DFT results

Calculations on triclinic C15H14ON2 [#2] with r²SCAN+D4 yield a D_calc of 1.37 g/cc and an energy above the convex hull of competing phases of 151 meV/atom. With r²SCAN, we obtain for Al11O15N [P1] a D_calc of 3.69 g/cc, an energy above the convex hull of competing phases of 53 meV/atom and an energy of cohesion of 6.35 eV/atom. With r²SCAN, we obtain for orthorhombic Al1 P3 Si1 [#62] a D_calc of 2.76 g/cc, an energy above the convex hull of competing phases of 12 meV/atom and an energy of cohesion of 4.06 eV/atom. Calculations on Mn6SiB2 [Immm] with r²SCAN yield a D_calc of 6.69 g/cc, an energy above the convex hull of competing phases of 85 meV/atom, an energy of cohesion of 4.30 eV/atom and a density of states at the Fermi level of 0.44 per eV per atom. Calculations on trigonal Mg1 S14 Si2 Y6 [#143] with r²SCAN yield a D_calc of 3.68 g/cc, an energy above the convex hull of competing phases of -4 meV/atom and an energy of cohesion of 5.28 eV/atom. Experimentally, Mg1 S14 Si2 Y6 (hexagonal, P63) has a density of 3.745 g/cm³ (single crystal, calculated from X-ray cell). With r²SCAN+U, we obtain for triclinic Cu5 O10 V2 [#2] a D_calc of 4.88 g/cc and an energy above the convex hull of competing phases of 12 meV/atom. Experimentally, Cu5 O10 V2 (stoiberite, P21/c) has a density of 5 g/cm³ (synthetic, specific gravity). With r²SCAN, we obtain for hexagonal Au1 In1 O2 [#194] a D_calc of 9.68 g/cc, an energy above the convex hull of competing phases of 26 meV/atom and an energy of cohesion of 4.05 eV/atom. Calculations on orthorhombic Mn1 Ni5 [#65] with r²SCAN yield a D_calc of 8.80 g/cc, an energy above the convex hull of competing phases of 7 meV/atom, an energy of cohesion of 4.54 eV/atom and a density of states at the Fermi level of 0.63 per eV per atom. Calculations on cubic Ga4 P1 Sb3 [#215] with r²SCAN+rVV10 yield a D_calc of 5.36 g/cc, an energy above the convex hull of competing phases of 51 meV/atom and an energy of cohesion of 3.24 eV/atom. With r²SCAN, we obtain for Ag2ZrTeO6 [R3] a D_calc of 6.31 g/cc, an energy above the convex hull of competing phases of 47 meV/atom and an energy of cohesion of 4.63 eV/atom. With r²SCAN, we obtain for wurtzite ZnS [P63mc] a D_calc of 4.13 g/cc, an energy above the convex hull of competing phases of -597 meV/atom and an energy of cohesion of 3.19 eV/atom. As measured, it has a density of 4.09 g/cm³ (wurtzite 2H, X-ray density). As measured, ZnS (phase not stated) has a cohesive energy of 3.16 eV per atom. Calculations on hexagonal C1 Hf2 Sb1 [#194] with r²SCAN yield a D_calc of 11.75 g/cc, an energy above the convex hull of competing phases of 25 meV/atom, an energy of cohesion of 6.55 eV/atom and a density of states at the Fermi level of 0.43 per eV per atom. Calculations on cryolite-type Na3YCl6 with r²SCAN+rVV10 yield a D_calc of 2.55 g/cc, an energy above the convex hull of competing phases of 5 meV/atom and an energy of cohesion of 3.92 eV/atom. With r²SCAN, we obtain for Ca3In(BO3)3 [R-3] a D_calc of 3.67 g/cc, an energy above the convex hull of competing phases of 26 meV/atom and an energy of cohesion of 6.15 eV/atom. Calculations on D022-MgAl3 [#139] with PBEsol yield a D_calc of 2.50 g/cc, an energy above the convex hull of competing phases of 18 meV/atom and a density of states at the Fermi level of 0.39 per eV per atom. With r²SCAN, we obtain for orthorhombic Cu3 O4 Si1 [#67] a D_calc of 4.68 g/cc, an energy above the convex hull of competing phases of 94 meV/atom and an energy of cohesion of 4.89 eV/atom. Calculations on Mg3PtAg2 [P-3m1] with r²SCAN yield a D_calc of 7.85 g/cc, an energy above the convex hull of competing phases of 5 meV/atom, an energy of cohesion of 3.21 eV/atom and a density of states at the Fermi level of 0.30 per eV per atom. Calculations on orthorhombic H5 Li1 Na4 [#71] with r²SCAN yield a D_calc of 1.36 g/cc, an energy above the convex hull of competing phases of 27 meV/atom and an energy of cohesion of 2.05 eV/atom. Calculations on trirutile NiTa2O6 with r²SCAN yield a D_calc of 8.45 g/cc, an energy above the convex hull of competing phases of -32 meV/atom and an energy of cohesion of 6.87 eV/atom. With r²SCAN+rVV10, we obtain for orthorhombic Ba1 Ca1 Si1 [#62] a D_calc of 3.49 g/cc, an energy above the convex hull of competing phases of -39 meV/atom and an energy of cohesion of 3.64 eV/atom. With r²SCAN, we obtain for hexagonal Al1 Fe1 Mn1 [#194] a D_calc of 5.71 g/cc, an energy above the convex hull of competing phases of 68 meV/atom, an energy of cohesion of 3.99 eV/atom and a density of states at the Fermi level of 0.27 per eV per atom. With r²SCAN, we obtain for rhombohedral Bi1 Ni4 O8 [#166] a D_calc of 5.99 g/cc and an energy of cohesion of 4.37 eV/atom. Calculations on rhombohedral Al2 C1 S1 [#166] with r²SCAN yield a D_calc of 2.56 g/cc, an energy above the convex hull of competing phases of -31 meV/atom and an energy of cohesion of 5.16 eV/atom. With r²SCAN, we obtain for tetragonal Al1 In2 P3 [#119] a D_calc of 4.06 g/cc, an energy above the convex hull of competing phases of 15 meV/atom and an energy of cohesion of 3.58 eV/atom. With r²SCAN, we obtain for tetragonal Cu1 Ti1 Zr1 [#107] a D_calc of 6.52 g/cc, an energy above the convex hull of competing phases of 16 meV/atom, an energy of cohesion of 4.86 eV/atom and a density of states at the Fermi level of 0.49 per eV per atom. Calculations on rhombohedral Nd3 Th8 [#166] with r²SCAN yield a D_calc of 10.57 g/cc, an energy above the convex hull of competing phases of 27 meV/atom and a density of states at the Fermi level of 1.32 per eV per atom. With r²SCAN+rVV10, we obtain for orthorhombic Cd1 Hg2 S1 Se2 [#36] a D_calc of 7.05 g/cc, an energy above the convex hull of competing phases of 39 meV/atom and an energy of cohesion of 2.27 eV/atom. Calculations on tetragonal Cr1 Nb4 Si3 [#140] with PBEsol yield a D_calc of 7.13 g/cc, an energy above the convex hull of competing phases of 21 meV/atom and a density of states at the Fermi level of 0.66 per eV per atom. With r²SCAN, we obtain for tetragonal O4 Ru1 Ta1 [#109] a D_calc of 8.54 g/cc, an energy above the convex hull of competing phases of 33 meV/atom, an energy of cohesion of 6.49 eV/atom and a density of states at the Fermi level of 0.08 per eV per atom. With HSE06, we obtain for YVO3 [Pnma] a D_calc of 5.57 g/cc and an energy above the convex hull of competing phases of -30 meV/atom. Calculations on MnP-type RhSb with r²SCAN yield a D_calc of 10.01 g/cc, an energy of cohesion of 4.52 eV/atom and a density of states at the Fermi level of 0.372 per eV per atom. In experiments on RhSb (Pnma), the density is 10.27 g/cm³ (MnP type, bracketed value, consistent with X-ray cell). Calculations on Zn2(BO3)(OH) [P21] with r²SCAN yield a D_calc of 3.65 g/cc, an energy above the convex hull of competing phases of 9 meV/atom and an energy of cohesion of 4.69 eV/atom.